First-principles data

At the DFT-PBE level, WIrO6 (P4/mmm, #123) (+1% (100) biaxial strain) shows a density of states within about 0.2 eV of the Fermi level of 0.414 states/eV per atom, an energy relative to the unstrained cell of 3.117 meV/atom and a mean in-plane stress, positive in tension of 3.804 GPa.
At the r²SCAN+SOC level, AuGa3 (I4/mmm, #139) shows a density of states within about 0.2 eV of the Fermi level of 0.376 states/eV per atom and a mean Fermi velocity of 12.87 10⁵ m/s.
At the LAK level, PtNiSi2 (Pmn21) (-1% uniaxial strain along [010]) shows a density of states within about 0.2 eV of the Fermi level of 0.248 states/eV per atom.
At the WC level, Co7Ni (Pmm2) (-0.75% biaxial strain in the (001) plane) shows a density of states within about 0.2 eV of the Fermi level of 0.828 states/eV per atom, a spin polarisation near the Fermi level of -60.53 % and a largest spin moment on one atom of 1.656 μB.
At the DFT-PBE level, NaHgH3 (Pm-3m, #221) shows a density of states within about 0.2 eV of the Fermi level of 0.114 states/eV per atom.
At the DFT-PBE level, γ-ZrH (P42/mmc) (at 3 GPa) shows a density of states within about 0.2 eV of the Fermi level of 0.531 states/eV per atom and a mean Fermi velocity of 3.621 10⁵ m/s.
At the optB88-vdW level, FeB-type titanium monosilicide (at p = 5 GPa) shows a density of states within about 0.2 eV of the Fermi level of 0.303 states/eV per atom.
At the DFT-PBEsol level, Hf2P (P-62m, #189) (-3% (0001) biaxial strain) (remark: doubtful) shows a density of states within about 0.2 eV of the Fermi level of 0.458 states/eV per atom.
According to DFT-PBEsol, a 2D form of TaMoS4 has a density of states within about 0.2 eV of the Fermi level of 0.440 states/eV per atom.
At the RPBE level, Ru5Ni3Ag2 (Cmmm) (on the lattice of Ru5Pt3Ag2) shows a density of states within about 0.2 eV of the Fermi level of 1.598 states/eV per atom.
According to rev-vdW-DF2, Ti2Nb3Mo3 (Pmm2, #25) (-1.2% (010) biaxial strain) has a density of states within about 0.2 eV of the Fermi level of 1.167 states/eV per atom.
At the DFT-PBEsol level, SnCdTe2 (R-3m, #166) shows a density of states within about 0.2 eV of the Fermi level of 0.274 states/eV per atom and a mean Fermi velocity of 6.374 10⁵ m/s.